DFT results

* SiO2 (amorphous, surface OH: 4.1 nm⁻²), band of the O-C stretch of CH3 bonded to O (mixed with the Si-O stretch of O bonded to C and Si; 3 modes per cell) at the reacting site after the step O-H* + Si(nPr)(OMe)3 → O-Si(OMe)3* + C3H8, supercell cross-section 1.5 nm²: r2SCAN+rVV10 (remark: such values missed their lab check in r2SCAN+rVV10; one small patch, and a learned potential made the glass; the product may have lower forms) mean harmonic wavenumber weighted by IR intensity 1089 cm⁻¹, harmonic frequency ω of the deuterated analog (D for H) 1107 cm⁻¹